Computed values

Calculations on LaBiTe [Pnma] with r2SCAN+rVV10 yield an electron effective mass for density of states calculations of 0.45 m_e, an effective conduction band density of states (300 K) of 7.7e+18 cm^-3, an energy separation to the next conduction band of 0.57 eV, a valence-band hole effective mass of 0.41 m_e, a valence-band density-of-states effective mass of 0.67 m_e and an effective density of states in the valence band at room temperature of 1.4e+19 cm^-3.

With r2SCAN, we obtain for InB3O6 [Ibam] an electron effective mass for density of states calculations of 0.64 m_e, an effective conduction band density of states (300 K) of 1.3e+19 cm^-3, an energy separation to the next conduction band of 1.98 eV, a valence-band hole effective mass of 1.9 m_e, a valence-band density-of-states effective mass of 2.4 m_e and an effective density of states in the valence band at room temperature of 9.3e+19 cm^-3.